* H interstitial near the SiO2–Si(110) interface, 1.3 Å into the amorphous SiO2 from interface 1, bonded to 2 Si at charge +1, bonded to 1 Si at charge -1: r2SCAN (remark: one site in one model; a metastable level in HSE06; its rebonding leaves an atom further out short of a bond; its depth differs with its charge; the same calculation in HSE06 missed its lab check) transition level above valence band of Si (+1/0) 0.68 eV
* a Si vacancy near the interface of HfSiO4 on Si(001), 8.6 Å into the Si from interface 1, the upper (001) face of Si against HfSiO4, at a site bonded to 4 Si: HISS (remark: one site in one model; one charge is only metastable; a nearby site is lower; a lower state of another sort isn't counted; the same calculation in HSE06 missed its lab check) transition level above valence band of Si (+2/+1) -0.12 eV
* interstitial Si near the interface of Si4O5N2 on Si(001), 0.3 Å into the amorphous Si4O5N2 from interface 1, bonded to 1 N + 3 Si at charge +2, bonded to 1 O + 2 Si at charge -2: r2SCAN (remark: one site in one model; one charge is only metastable; includes a wider rearrangement of the stack; the defect moves or rebonds away from this site; the same calculation in HSE06 missed its lab check) transition level above valence band of Si (0/-2) 1.82 eV